At the PBEsol on HSE06 geometries level, the (Hf$_\text{Ge}$ + V$_\text{O}$) complex in alpha-quartz GeO$_2$ (charge +1, spin 1/2, about C1 symmetry, nucleus: O with 2 Ge at 1.74 Å, 4.43 Å from the atom with the most spin) (remark: this charge is never the stable one) shows a ¹⁷O isotropic hyperfine coupling constant of -10.8 MHz, an anisotropic ¹⁷O hyperfine coupling constant b (A∥ = a + 2b) of -1.30 MHz, a C$_Q$(¹⁷O) of -7.38 MHz and a net unpaired spin inside the atomic Voronoi polyhedron of 0.009 electrons.
According to PBEsol on HSE06 geometries, Fe on Ga's site in β-Ga2O3 [C2/m] (charge -1, spin 2, on the Ga site with 6 O at a mean 2.00 Å, about Cs symmetry, nucleus: O with 2 Ga at 1.81 Å and 1 Fe at 2.01 Å, 2.01 Å from the atom with the most spin) has a ¹⁷O isotropic hyperfine coupling constant of -15.7 MHz, an anisotropic ¹⁷O hyperfine coupling constant b (A∥ = a + 2b) of -1.29 MHz, a C$_Q$(¹⁷O) of 5.72 MHz and a net unpaired spin inside the atomic Voronoi polyhedron of 0.091 electrons.
At the PBEsol on HSE06 geometries level, the (F$_\text{O}$ + Mg$_\text{Hf}$) complex in HfZrO$_4$ [Pc, monoclinic] (polar orthorhombic phase, Hf and Zr in alternate (001) planes, charge 0, spin 1/2, on the O site with 1 Hf and 2 Zr at a mean 2.11 Å, about C1 symmetry, nucleus: O with 1 Hf at 2.00 Å, 1 Zr at 2.10 Å and 1 Mg at 2.16 Å, 2.63 Å from the atom with the most spin) (remark: this charge is never the stable one) shows a ¹⁷O isotropic hyperfine coupling constant of -9.17 MHz, an anisotropic ¹⁷O hyperfine coupling constant b (A∥ = a + 2b) of -18.0 MHz, a C$_Q$(¹⁷O) of 0.00 MHz and a net unpaired spin inside the atomic Voronoi polyhedron of 0.116 electrons.
According to r2SCAN on HSE06 geometries, La on Hf's site next to W on Hf's site in monoclinic HfO2 [P21/c] (charge +2, spin 1/2, about C1 symmetry, nucleus: O with 1 O at 2.09 Å and 4 Hf at 2.19 to 2.56 Å, with the most spin) (remark: in a test radical the isotropic part was over 25% off the all-electron value) has a ¹⁷O isotropic hyperfine coupling constant of -95.0 MHz and an anisotropic ¹⁷O hyperfine coupling constant b (A∥ = a + 2b) of -77.2 MHz.
According to r2SCAN on HSE06 geometries, the (Ge$_\text{Al}$ + Mg$_\text{Al}$) complex in alpha-Al$_2$O$_3$ [R$\bar{3}$c, rhombohedral] (charge -1, spin 1/2, about C3 symmetry, nucleus: O with 4 Al at 1.83 to 2.00 Å, 4.22 Å from the atom with the most spin, mean of 3 alike) (remark: this charge is never the stable one; in a test radical the isotropic part was over 25% off the all-electron value) has a ¹⁷O isotropic hyperfine coupling constant of -7.16 MHz and an anisotropic ¹⁷O hyperfine coupling constant b (A∥ = a + 2b) of -0.88 MHz.
At the DD-PBE0 on HSE06 geometries level, Sc on Zr's site next to a vacancy of O in monoclinic ZrO2 [P21/c] (charge 0, spin 1/2, on the O site with 3 Zr at a mean 2.09 Å, about C1 symmetry, nucleus: O with 4 Zr at 2.16 to 2.28 Å, 2.21 Å from the atom with the most spin) shows a ¹⁷O isotropic hyperfine coupling constant of -5.25 MHz, an anisotropic ¹⁷O hyperfine coupling constant b (A∥ = a + 2b) of -1.27 MHz, a C$_Q$(¹⁷O) of -0.55 MHz and a net unpaired spin inside the atomic Voronoi polyhedron of 0.009 electrons.
According to DD-PBE0 on HSE06 geometries, Cu on Hf's site in HfSiO4 [I41/amd] (charge -2, spin 1/2, about C2v symmetry, nucleus: O with 1 Si at 1.61 Å, 1 Cu at 2.11 Å and 1 Hf at 2.17 Å, 2.11 Å from the atom with the most spin, mean of 2 alike) has a ¹⁷O isotropic hyperfine coupling constant of -32.8 MHz, an anisotropic ¹⁷O hyperfine coupling constant b (A∥ = a + 2b) of -5.12 MHz and a net unpaired spin inside the atomic Voronoi polyhedron of 0.026 electrons.